{"formula": "La2Rh2In3", "sg": "C2/m", "case": "(100) surface, 4.7 Å film", "xc": "DFT-PBEsol", "work function [eV]": 2.73}
{"formula": "NaRhSe2", "sg": "R-3m, #166", "xc": "SCAN", "hole mass (harmonic mean over directions) [m_e]": 1.673}
{"formula": "Ba2SrMg(110) slab", "sg": "P4/mmm, #123", "case": "18.3 Å film", "xc": "MS0", "remark": "doubtful: the differences between the cells may be largely numerical noise or rounding", "work function [eV]": 2.48}
{"formula": "Ti6SnSb2", "sg": "P-62m", "case": "(10-10) surface, 12.4 Å film", "xc": "hybrid DFT (HSE06)", "work function [eV]": 3.79}
{"formula": "X1-Lu2SiO5", "case": "W-on-Lu substitution (W_Lu) (site 2 of 2), 1 in 8", "xc": "hybrid DFT (HSE06)", "substitution energy [eV]": 7.80}
{"formula": "InGeS3", "sg": "P-31m", "case": "sheet, 2 layers", "xc": "SevenNet-l3i5+D3(BJ) (machine-learned potential)", "cleavage energy [J/m²]": 0.33}
{"formula": "Cs2CuAuCl6(100) slab", "sg": "I4/mmm, #139", "case": "14.2 Å film", "xc": "hybrid DFT (HSE06)", "surface energy [J/m²]": 0.09}
{"formula": "CaBi2O6(11-20) slab", "sg": "P-31m, #162", "case": "5.5 Å film", "xc": "DFT (LDA)", "computed band gap [eV]": 0.89}
{"formula": "GaAlTeS", "sg": "P3m1, #156", "case": "Sb-on-Te substitution (Sb_Te), 1 in 9", "xc": "r2SCAN+D3(BJ)", "substitution energy [eV]": 1.38}
{"formula": "VCoGe", "sg": "Pnma", "xc": "r2SCAN+rVV10", "density of states within about 0.4 eV of the Fermi level [states/eV per atom]": 0.774}
{"formula": "Mn2CoGe", "sg": "F-43m", "case": "Pd substituting for Ge, 1 in 8", "xc": "DFT-PBEsol", "remark": "doubtful", "density of states within about 0.4 eV of the Fermi level [states/eV per atom]": 0.828, "spin polarisation near the Fermi level [%]": 40.49, "net spin moment of the cell [μB]": 20.14, "largest spin moment on one atom [μB]": 2.706}
{"formula": "ThSb", "sg": "Pm-3m", "case": "(110) surface, 16.2 Å film", "xc": "v2-sregTM", "density of states within about 0.2 eV of the Fermi level [states/eV per atom]": 1.002}